rhombohedral LuGaO<sub>3</sub> (R-3c) was studied in MS0, where its volume equals 10.7 Å³ per atom.
Within GGA-PBEsol, monoclinic GaAl<sub>3</sub>P<sub>3</sub>Sb (Cm) is found to have a volume of 22.3 Å³ per atom.
Within r2SCAN+SOC, rhombohedral CdMgSSe (R3m) is found to have a volume of 25.7 Å³ per atom.
Within SevenNet-l3i5+D3(BJ) (machine-learned potential), cubic LiNbOsPb (F-43m) is found to have a volume of 16.6 Å³ per atom.